Computed values

| Compound | Symmetry | System | Functional | Result |
|---|---|---|---|---|
| H1 O5 Sr2 V1 | P2₁/c | - | r²SCAN | density 4.05 g/cm³; cohesive energy 5.57 eV/atom |
| MgBeIn2Te5 | P1 | - | r²SCAN | density 5.04 g/cm³; energy above competing phases 28 meV/atom; cohesive energy 2.98 eV/atom |
| CaAs9 | R-3m | - | r²SCAN | density 5.62 g/cm³; energy above competing phases 234 meV/atom; cohesive energy 2.83 eV/atom; states at Fermi level 0.46 per eV per atom |
| U3Fe3Sb4 | I-43d | - | r²SCAN | density 10.51 g/cm³; energy above competing phases 137 meV/atom; cohesive energy 4.38 eV/atom; states at Fermi level 0.92 per eV per atom |
| Ag1 Be3 Sc3 Si2 | P6̄2m | - | r²SCAN | density 3.97 g/cm³; energy above competing phases 42 meV/atom; cohesive energy 4.44 eV/atom; states at Fermi level 0.19 per eV per atom |
| ScNbTe2 | P63/mmc | no spin | r2SCAN+rVV10 | density 7.19 g/cm³; cohesive energy 4.71 eV/atom; states at Fermi level 0.663 per eV per atom |
| Li3Ga4 | P-4m2 | - | r²SCAN | density 4.46 g/cm³; cohesive energy 2.65 eV/atom; states at Fermi level 0.19 per eV per atom |
| Ag1 I2 Li1 | Pmc2₁ | - | r2SCAN+rVV10 | density 4.61 g/cm³; energy above competing phases 14 meV/atom; cohesive energy 2.73 eV/atom |